First-principles data

According to r2SCAN, CaAg6Sn2 (space group P4/mmm) has an electron occupation of the 4d subshell per silver atom of 9.9, a band center ε_4d − E$_{F}$ of occupied Ag states of -4.88 eV, an electron occupation of the 5s subshell per tin atom of 1.5, a band center ε_5s − E$_{F}$ of occupied Sn states of -7.71 eV, an electron occupation of the 5p subshell per tin atom of 3.5 and a band center ε_5p − E$_{F}$ of occupied Sn states of -2.71 eV. At the r2SCAN level, BaPdPt (space group Imma) shows a shortest Pt–Pt distance of 2.80 angstrom, a shortest Pd–Pt bond length of 2.83 angstrom and a shortest Ba–Pd bond length of 3.29 angstrom. At the r2SCAN level, Ti$_{4}$AuZn$_{3}$ (space group Pmma) shows an average volume per atom of 15.8 Å³ per atom. At the r2SCAN+rVV10 level, Cs$_{2}$PaCl$_{6}$ (space group Fm-3m) shows a local magnetic moment on Pa of 0.92 Bohr magnetons. At the r2SCAN level, ZnAu$_{2}$O$_{4}$ (space group I4$_{1}$/amd) shows a m*$_{DOS}$ (electrons) of 2.7 m0, an effective DOS N$_{c}$ (T = 300 K) of 1.1e+20 per cm³, a spacing of the two lowest CBs of 0.16 eV, a valence-band hole effective mass of 2.0 m0, a m*$_{DOS}$,h of 1.9 m0 and an effective density of states in the valence band at 300 K of 6.4e+19 per cm³. At the r2SCAN level, SrCa$_{2}$Zn$_{6}$ (space group P6/mmm) shows a mean Bader atomic volume of strontium of 19.5 Å3, a mean Bader atomic volume of calcium of 15.1 Å3 and a mean Bader atomic volume of zinc of 25.7 Å3. At the r2SCAN level, Ni$_{9}$SnSb$_{2}$ (space group P4/mmm) shows an electron occupation of the 5s subshell per antimony atom of 1.6, a band center ε_5s − E$_{F}$ of occupied Sb states of -11.13 eV, an electron occupation of the 5p subshell per antimony atom of 3.5 and a band center ε_5p − E$_{F}$ of occupied Sb states of -5.54 eV. At the r2SCAN level, Ba$_{2}$Ca$_{3}$Si$_{7}$ (space group P-62m) shows a formation enthalpy of -0.53 eV/atom. At the r2SCAN level, YAu$_{6}$Al (space group C2/m) shows a free-carrier plasma frequency of 5.07 eV, a Fermi velocity v$_{F}$ (rms) of 7.81 ×10⁵ m/s, a bulk resistivity × electron mean free path of 15.6 ×10⁻¹⁶ Ω m², a minimum plasma frequency of 4.19 eV, a Drude plasma energy (maximum over directions) of 5.61 eV and a product of resistivity and electron mean free path along the most favourable axis of 13.5 ×10⁻¹⁶ Ω m². According to r2SCAN+rVV10, C$_{15}$H$_{12}$Br$_{2}$O (space group Cc) has a mean atoms-in-molecules (AIM) charge on C of 0.04 e, a mean atoms-in-molecules (AIM) charge on H of 0.08 e, a mean atoms-in-molecules (AIM) charge on O of -1.20 e and a mean atoms-in-molecules (AIM) charge on Br of -0.15 e. According to r2SCAN+rVV10, Rb$_{2}$GaAs$_{2}$ (space group P2$_{1}$/c) has a formation enthalpy of -0.61 eV/atom. According to r2SCAN shifted to the HSE06 gap, RbLu(SO$_{4}$)$_{2}$ (space group P2/c) has a direct absorption onset at α = 1 μm⁻¹ of 8.36 eV, a calculated offset of the absorption onset above the band gap of 0.39 eV, a direct absorption onset at α = 10 μm⁻¹ of 8.44 eV, an α at 589 nm (direct transitions only) of 0.00 per μm and an ideal solar cell efficiency for a 0.5 μm thick absorber with direct absorption only of 0.0 %.